First-principles data

Formula & Space group & Case & Theory & Remark & top zone-centre optical mode [1/cm] \\
\hline
Mg₃Ag₂P₂S & No. 123 & - & PET-OMAD-S (machine-learned potential) & without LO-TO splitting & 366 \\
LaGaH₄F₂ & No. 139 & - & SevenNet-0 (machine-learned potential) & without LO-TO splitting & 1996 \\
C₅H₄N₂O₂ & No. 11 & - & PET-OMAD-S+D3(BJ) (machine-learned potential) & without LO-TO splitting & 3145 \\
Sb₅AlN₃As₃ & No. 156 & - & SevenNet-0 (machine-learned potential) & without LO-TO splitting & 577 \\
BaAs2H8 & C2/m & - & PET-MAD-S 1.6+D3(BJ) (machine-learned potential) & doubtful: it relaxed to a cell whose proportions differ from the given one's by over 8%; without LO-TO splitting & 2191 \\
YTiNi & No. 62 & - & DFT-PBEsol & without LO-TO splitting & 259 \\
Nb₆MoOs & No. 47 & - & MACE-MPA-0 (machine-learned potential) & without LO-TO splitting & 250 \\
V₆CoSi₇ & No. 123 & - & DFT-PBEsol & without LO-TO splitting & 411 \\
K₃RhClF₅ & No. 8 & - & PET-MAD-S 1.6 (machine-learned potential) & without LO-TO splitting & 513 \\
Ta2Co3Al & P4/mmm & - & DFT-PBEsol & without LO-TO splitting & 349 \\
SrMg₂Hg₂ & No. 139 & - & DFT-PBEsol & without LO-TO splitting & 240 \\
Na₂NiH₄ & No. 139 & - & DFT-PBEsol & without LO-TO splitting & 1483 \\
HgZnSeTe & No. 160 & - & Stillinger-Weber (force field) & without LO-TO splitting & 291 \\
KIrO2 & P-3m1 & - & Hartree-Fock+SOC & without LO-TO splitting & 544 \\
SrPbMo2O8 & I-4 & - & MACE-MPA-0 (machine-learned potential) & without LO-TO splitting & 840 \\
HgCdSTe & R3m & -1% biaxial strain in the (0001) plane & SG4 & without LO-TO splitting & 259 \\